First-principles data

According to HSE06 hybrid DFT, monoclinic intermetallic Mg2Pd3Pb (space group #12) has a volume of 17.1 Å³ per atom.
At the DFT (PBEsol) level, cubic intermetallic Hf2RuRh (space group #225) shows a volume of 16.7 Å³ per atom.
At the PET-OMat-S (machine-learned potential) level, tetragonal scandium nickel aluminum germanide (Sc2NiAl4Ge2) (space group #139) shows a volume of 17.2 Å³ per atom.
According to SevenNet-l3i5 (machine-learned potential), tetragonal neodymium rhodium silicide (NdRhSi3) (space group #107) has a volume of 17.8 Å³ per atom.
According to r2SCAN+rVV10, orthorhombic SeSi2 (space group #63) has a volume of 22.8 Å³ per atom.
At the PET-OMat-S (machine-learned potential) level, cubic intermetallic ScHfIrCu (space group #216) shows a volume of 17.1 Å³ per atom.
According to PET-OMAD-S (machine-learned potential), orthorhombic CuPd12PtTaV (space group #71) has a volume of 14.4 Å³ per atom.
According to DFT (PBEsol), AlGaTe5 (space group I-4) has a volume of 30.3 Å³ per atom.